Q: What does HSEsol give for ordered Al0.75Ga0.25Bi [P-43m, no. 215] ((001) biaxial strain, ε∥ = +1%, ε⊥ = 0)?
A: The theoretical Eg (direct) is 0.169 eV.